aqueous cleavage of the Ti-N bond of Ti(OOH)(OH)2-NHTi(OH)3 (a cluster model of titanium nitride in peroxide) by HF with H3O⁺, 3 further explicit waters, etchant at 1 mol/L, its parts already together, a path on which the metal first binds the new group
functional: PBE0-D3(BJ)/SMD//B3LYP-D4
remark: this method missed its lab check; no saddle was found, so a constrained structure stands in for it; includes the metal's uptake of water; the metal may hold too few waters; forms with a further bridge, which can be much lower, were left out
ΔG‡(TS2) with respect to the separated reactants for Ti–N bond scission at 25 °C: -26.9 kJ/mol

reduction half-reaction [Ni(OH)2(H2O)4]⁺ + e⁻ → [Ni(OH)2(H2O)4] in water
functional: r²SCAN-D4/SMD//B3LYP-D4 with no outer waters and a literature proton hydration energy
remark: the same calculation in ωB97M-V/SMD missed its lab check; the method's mean absolute error on like measurements is 0.26 V
standard reduction potential vs. SHE: 0.75 V

bcc Mo(110) / bcc W(110) junction, the lowest in energy of 3 small samples, listed from the bottom up, strained by up to 0.3%, close-packed rows parallel, with about 50% of the atoms exchanged at random between the two interfacial planes
functional: PBEsol
remark: the same calculation in r2SCAN missed its lab check; the mixing is imposed, and needn't be stable
work of adhesion (W_adh) between the lower molybdenum and upper tungsten slabs, including the energy to unmix the interface: 6.75 J m-2

OH⁻ formation via Mg atom loss upon electron attachment to gas-phase Mg(OH)
functional: PBE0-D3(BJ)//ωB97X-D3(BJ)
remark: not checked against measurements
0 K thermochemical threshold energy: 1.43 eV

gaseous Ag(CO)⁻, in loosely held pieces, anion of: carbonylsilver
functional: ωB97M-V//ωB97X-D3(BJ)
multiplicity of the electronic ground state: 1

anatase TiO2 (I41/amd, #141), iron replacing titanium, charge +2, spin 2, about Cs symmetry, nucleus: O with 1 Fe at 1.90 Å and 2 Ti at 2.16 to 2.33 Å, 1.9 Å from the atom with the most spin
functional: HSE06
remark: a lower, rearranged state exists
¹⁷O principal hyperfine coupling constant (smallest in magnitude): 12.2 MHz
¹⁷O principal hyperfine coupling constant (middle by magnitude): 16.5 MHz
oxygen-17 hyperfine interaction tensor eigenvalue farthest from zero: -80.2 MHz
core-polarization contribution to the ¹⁷O isotropic hyperfine coupling constant: 28.4 MHz

NbBr4⁺ formation from gas-phase NbBr5 (e⁻ + NbBr5 → NbBr4⁺ + Br + 2e⁻)
functional: ωB97M-V//ωB97X-D3(BJ)
remark: not checked against measurements
0 K thermochemical threshold energy: 9.56 eV

(10-14) surface of NiCl2, ligand transfer Cl* + Zn(C2H5)2 → C2H5* + ZnCl(C2H5), which hands C2H5 to a top Ni atom (originally bonded to 5 Cl), 1.44 nm² cell
functional: r²SCAN+rVV10
remark: its electronic state is in doubt; the saddle may be that of another motion
zero-point correction to the activation barrier from the adsorbed state: 0.01 eV
ZPE correction to E_TS (referenced to separated reactants): 0.00 eV

gaseous La(SiH3)3⁺, doublet, rearranged, cation of: tris(silyl)lanthanum
functional: ωB97X-D3(BJ)
minimum La-Si distance: 2.788 Å

clean Ru(0001) vs. amorphous HfO2 with 6.7 OH/nm², initial uptake of HfCl4 after the inhibitor iodoethane (100 Pa; a full layer wherever it stays), precursor at 10 Pa
functional: transition-state theory on rev-vdW-DF2//r²SCAN+rVV10 (no better than guessing on published processes)
remark: this method missed its lab check on sticking probabilities; first steps on ideal surfaces, not a film's selectivity; one patch of a glass that a learned potential made; the limits are for a further step that takes 1 s or no time; this approach missed its lab check on selectivity; uptake on HfO2 may be too high; uptake on Ru(0001) may be too high
lower bound on the uptake rate on Ru(0001) relative to that on HfO2 at 150 °C, as log10: -13.2
lower bound on the uptake rate on Ru(0001) relative to that on HfO2 at 250 °C, as log10: -14.0
lower bound on the uptake rate on Ru(0001) relative to that on HfO2 at 350 °C, as log10: -14.4
upper bound on log10 of the uptake-rate ratio, Ru(0001) to HfO2, at 150 °C: -12.0
upper bound on log10 of the uptake-rate ratio, Ru(0001) to HfO2, at 250 °C: -10.6
upper bound on log10 of the uptake-rate ratio, Ru(0001) to HfO2, at 350 °C: -9.6

regular O atom near the interface of an amorphous Al2O3 film on a bixbyite In2O3(001) surface, 3.0 Å into the amorphous Al2O3 from interface 1, total charge +1, reaction: O-H → H on another O, sought towards the channel's middle
functional: HSE06 + transition-state theory with a kT/h prefactor
remark: one path at one site in one model; not checked against measurements
log₁₀ of the forward reaction rate (s⁻¹) including zero-point energy at 125 °C: 10.7
log₁₀ of the forward reaction rate (s⁻¹) including zero-point energy at 400 °C: 11.8
log10(k_rev/s⁻¹) with zero-point energy correction at 125 °C: 6.3
log10(k_rev/s⁻¹) with zero-point energy correction at 400 °C: 9.2

O-vacancy defect in a-In-Ga-Zn-O of metal composition In:Ga:Zn = 3:1:1 (atomic), mean over 4 sites with 3 In around the O site
functional: HSE06
remark: a learned potential made the glass; not checked against measurements; the RPA puts such levels lower in energy; leaves out sites that trap nothing; some of its traps are shallow in r2SCAN, and may ionise in a larger cell
E_c − ε(2+/0): -0.19 eV
(+2/0) charge transition level below the conduction band minimum, after any downhill hop in each charge state: -0.37 eV